## BiNbLi₂O₆(112̄0) (R3̄), 5.3 Å slab
DFT-PBE results
electron affinity χ: 5.72 eV

## TiTaAl4 (Amm2), (010) surface, 5.9 Å film
optB88-vdW results
E_vac − E_F: 4.54 eV

## Zr₂PbBaO₆ (Pmm2), F substitutional on O (2-fold site), doped with 16.7% fluorine
DFT-PBE results
a-axis lattice constant: 4.169 Å
b: 8.595 Å
c-axis lattice parameter: 4.285 Å
average bond length at the dopant site (2 nearest neighbors): 2.264 Å
ΔV_atom/V_atom: 1.765 %

## Al₂GaIn₂As₅ (Cm), neutral Al on the As site (next to 4 In), 30 atoms per supercell
DFT-PBEsol results
avg. 1NN radial relaxation around the defect (+ outward, − inward): 0.004 Å
largest host-atom relaxation distance: 0.166 Å

## In4Te3 (R-3m), Pb substituting for In (next to 6 Te), 1 in 16
DFT (LDA) results
density of states N(E) averaged over approximately E_F ± 0.4 eV: 0.405 states/eV per atom

## Pd₂LaGe₂ (I4/mmm)
RPBE results
density of states N(E) averaged over approximately E_F ± 0.4 eV: 0.571 states/eV per atom

## CrV₃Te₆ (R3̄)
revPBE results
density of states N(E) averaged over approximately E_F ± 0.4 eV: 0.700 states/eV per atom
spin polarisation in the vicinity of the Fermi level: 79.30 %
max. atomic spin moment m_s: 2.918 μB

## dialuminum trisulfide (Al₂S₃) (Cc), neutral Al monovacancy (site 2 of 2), 30 atoms per supercell
r2SCAN+D3(BJ)-ATM results
calculated largest gap near E_F: 2.581 eV
calculated energy of the lowest unoccupied state relative to the highest occupied state: 0.000 eV
experiment: undoped Al2S3 (P61): band gap = 4.1 eV

## ordered W₀.₅Mo₀.₅ (Pmm2)
DFT-PBEsol results
density of states N(E) averaged over approximately E_F ± 0.2 eV: 0.545 states/eV per atom

## ordered Ge₀.₁₂₅Si₀.₈₇₅ (Pmm2)
DFT-PBEsol results
atomic volume: 20.4 Å³ per atom

## β-mercury(II) sulfide(110), 8.3 Å slab
DFT-PBEsol results
average distance from each atom to its closest neighbor: 2.480 Å
z_max − z_min of the slab's atomic positions: 6.613 Å
minimum nearest-neighbour distance: 2.477 Å

## ZnCdSSe (P3m1), Al substitutional on Cd (next to 1 S and 3 Se), 1/8 substitution
DFT-PBE results
a-axis lattice constant: 4.087 Å
c-axis lattice parameter: 13.58 Å
average bond length at the dopant site (4 nearest neighbors): 2.403 Å
ΔV_atom/V_atom: -0.450 %

## Ga₃Al₃P₂As₃Sb (Cm)
DFT-PBEsol results
formation energy: -0.33 eV atom⁻¹

## α-anhydrous magnesium chloride, 2D slab, 2-layer
HSE06@PBE results
calculated band gap: 7.27 eV
experiment: bulk MgCl2 (R-3m): band gap = 9.2 eV

## NiCoSi₄(101) (P4/mmm), 12.3 Å slab
DFT-PBEsol results
average distance from each atom to its closest neighbor: 2.286 Å
z_max − z_min of the slab's atomic positions: 10.64 Å
minimum nearest-neighbour distance: 2.253 Å

## lutetium dihydride (LuH₂) (I4/mmm), neutral H interstitial, -2% biaxial strain in the (001) plane, 24-atom supercell
optB88-vdW results
density of states N(E) averaged over approximately E_F ± 0.4 eV: 0.175 states/eV per atom